At the r²SCAN+rVV10 level, tetragonal BaZnTiSe4 in P4/nbm shows a u_rms of Ba along c at 298 K of 0.165 Å, a root-mean-square displacement of barium perpendicular to the c axis at 298 K of 0.108 Å, a u_rms of Zn along c at 298 K of 0.091 Å, a root-mean-square displacement of zinc perpendicular to the c axis at 298 K of 0.137 Å, a u_rms of Ti along c at 298 K of 0.088 Å and a root-mean-square displacement of titanium perpendicular to the c axis at 298 K of 0.108 Å.